DFT results

Calculations on SnGeSi$_4$O$_{12}$ [C2] with rigid-ion Morse (force field) yield a Hill shear modulus of 21.94 GPa, a Young's modulus (Voigt–Reuss–Hill average) of 51.55 GPa, a highest Γ-point phonon frequency of the simulation cell of 1063 cm-1, a Poisson's ratio (Voigt–Reuss–Hill average) of 0.175, a polycrystalline longitudinal sound velocity of 4.150 km/s and a transverse acoustic velocity v$_T$ in polycrystalline form of 2.606 km/s. With DFT (LDA), we obtain for SnBiSbTe$_4$ [R3m] a Hill shear modulus of 27.42 GPa, a Young's modulus (Voigt–Reuss–Hill average) of 67.74 GPa, an elastic constant C$_{11}$ of 85.76 GPa, an elastic constant C$_{12}$ of 20.72 GPa and an elastic constant C$_{13}$ of 29.83 GPa. With DFT-PBE, we obtain for ordered Si$_{0.375}$Ge$_{0.625}$ [P$\bar{4}$3m] a Hill shear modulus of 52.93 GPa, a Young's modulus (Voigt–Reuss–Hill average) of 127.2 GPa, a ΔE$_{mix}$ vs. Fd$\bar{3}$m Si and Fd$\bar{3}$m Ge of 26.67 meV per atom, a Poisson's ratio (Voigt–Reuss–Hill average) of 0.202, a Vickers hardness (empirical model) of 7.992 GPa and a polycrystalline longitudinal sound velocity of 5.861 km/s. Calculations on Fe$_3$W [Fm$\bar{3}$m] with EAM (force field) yield a Hill shear modulus of 98.86 GPa, a Young's modulus (Voigt–Reuss–Hill average) of 261.6 GPa, a highest Γ-point phonon frequency of the simulation cell of 273.2 cm-1, a ΔE$_{mix}$ vs. Im$\bar{3}$m W and Im$\bar{3}$m Fe of -44.12 meV per atom, a Poisson's ratio (Voigt–Reuss–Hill average) of 0.323 and a polycrystalline longitudinal sound velocity of 5.642 km/s. With DFT-PBEsol, we obtain for In2ScAlO6 [R3] a Hill shear modulus of 85.88 GPa, a Young's modulus (Voigt–Reuss–Hill average) of 222.5 GPa, an elastic constant C$_{11}$ of 330.7 GPa, an elastic constant C$_{12}$ of 153.2 GPa, an elastic constant C$_{13}$ of 110.9 GPa and an elastic constant C$_{33}$ of 247.7 GPa. Calculations on SrCoO2 [P3121] with rigid-ion Morse (force field) yield a Hill shear modulus of 22.88 GPa, a Young's modulus (Voigt–Reuss–Hill average) of 62.54 GPa, an elastic constant C$_{11}$ of 120.1 GPa, an elastic constant C$_{12}$ of 76.95 GPa, an elastic constant C$_{13}$ of 56.70 GPa and an elastic constant C$_{33}$ of 95.83 GPa. Calculations on NaLiTaNbS$_6$ [R3] with PET-OMat-S (machine-learned potential) yield a Hill shear modulus of 15.17 GPa, a Young's modulus (Voigt–Reuss–Hill average) of 39.93 GPa, an elastic constant C$_{11}$ of 77.63 GPa, an elastic constant C$_{12}$ of 33.01 GPa, an elastic constant C$_{13}$ of 20.23 GPa and an elastic constant C$_{33}$ of 43.03 GPa. With PET-OMat-S (machine-learned potential), we obtain for Cd8TeS3Se4 [R3m] a Hill shear modulus of 14.82 GPa, a Young's modulus (Voigt–Reuss–Hill average) of 40.09 GPa, an elastic constant C$_{11}$ of 69.98 GPa, an elastic constant C$_{12}$ of 35.47 GPa, an elastic constant C$_{13}$ of 30.94 GPa and an elastic constant C$_{33}$ of 73.61 GPa. Calculations on Cs$_2$Pb$_2$BrCl$_5$ [I4/mmm] with MACE-MPA-0+D3(BJ) (machine-learned potential) yield a Hill shear modulus of 10.40 GPa, a Young's modulus (Voigt–Reuss–Hill average) of 27.13 GPa, a highest Γ-point phonon frequency of the simulation cell of 258.4 cm-1, a Poisson's ratio (Voigt–Reuss–Hill average) of 0.305, a polycrystalline longitudinal sound velocity of 2.989 km/s and a transverse acoustic velocity v$_T$ in polycrystalline form of 1.584 km/s. Calculations on NaLi$_2$Cu$_3$Cl$_6$ [P31m] with PET-OMat-S+D3(BJ) (machine-learned potential) yield a Hill shear modulus of 6.22 GPa, a Young's modulus (Voigt–Reuss–Hill average) of 17.73 GPa, a highest Γ-point phonon frequency of the simulation cell of 415.7 cm-1 and a formation energy referenced to the P3m1 phases of LiCuCl$_2$ and NaCuCl$_2$ of -8.496 meV per atom. With SevenNet-0+D3(BJ) (machine-learned potential), we obtain for Ga$_3$AsP$_2$O$_{12}$ [C2] a Hill shear modulus of 25.17 GPa, a Young's modulus (Voigt–Reuss–Hill average) of 61.73 GPa, a highest Γ-point phonon frequency of the simulation cell of 1120 cm-1, a formation energy referenced to the P3121 phases of GaPO$_4$ and GaAsO$_4$ of 1.690 meV per atom, a Poisson's ratio (Voigt–Reuss–Hill average) of 0.226 and a polycrystalline longitudinal sound velocity of 4.361 km/s. With PET-OMat-S (machine-learned potential), we obtain for zinc-blende Si$_{0.5}$Ge$_{0.5}$ a Hill shear modulus of 53.19 GPa, a Young's modulus (Voigt–Reuss–Hill average) of 128.2 GPa, an elastic constant C$_{11}$ of 125.0 GPa, an elastic constant C$_{12}$ of 46.08 GPa, an elastic constant C$_{44}$ of 64.97 GPa and a Poisson's ratio (Voigt–Reuss–Hill average) of 0.205. With SevenNet-l3i5 (machine-learned potential), we obtain for ordered Sn$_{0.25}$Si$_{0.75}$O$_2$ [P2] a Hill shear modulus of 135.9 GPa, a Young's modulus (Voigt–Reuss–Hill average) of 341.7 GPa, a highest Γ-point phonon frequency of the simulation cell of 838.0 cm-1, a Poisson's ratio (Voigt–Reuss–Hill average) of 0.258, a polycrystalline longitudinal sound velocity of 9.005 km/s and a transverse acoustic velocity v$_T$ in polycrystalline form of 5.147 km/s. Calculations on Fe$_2$CoNi [P4/mmm] with MACE-MPA-0 (machine-learned potential) yield a Hill shear modulus of 59.95 GPa, a Young's modulus (Voigt–Reuss–Hill average) of 162.0 GPa, an elastic constant C$_{11}$ of 208.2 GPa, an elastic constant C$_{12}$ of 182.8 GPa, an elastic constant C$_{13}$ of 162.3 GPa and an elastic constant C$_{33}$ of 205.1 GPa. Calculations on Al$_5$InN$_6$ [P31m] with DFT-PBE yield a Hill shear modulus of 106.3 GPa, a Young's modulus (Voigt–Reuss–Hill average) of 266.5 GPa, a formation energy referenced to the P63mc phases of InN and AlN of 23.27 meV per atom, a Poisson's ratio (Voigt–Reuss–Hill average) of 0.253, a Vickers hardness (empirical model) of 16.05 GPa and a polycrystalline longitudinal sound velocity of 8.915 km/s. Calculations on Pb2HfZrO6 [R3m] with SevenNet-0 (machine-learned potential) yield a Hill shear modulus of 51.17 GPa, a Young's modulus (Voigt–Reuss–Hill average) of 134.6 GPa, an elastic constant C$_{11}$ of 219.2 GPa, an elastic constant C$_{12}$ of 93.45 GPa, an elastic constant C$_{13}$ of 74.71 GPa and an elastic constant C$_{33}$ of 176.0 GPa.